{"compound": "CuAu-ordered CuInS2", "space_group": "P-4m2", "system": "-1% biaxial strain in the (001) plane", "method": "HISS", "calculated energy gap [eV]": 1.85, "expt.": "unstrained CuInS2 (phase not stated): band gap = 1.45 eV (photocathode material)"}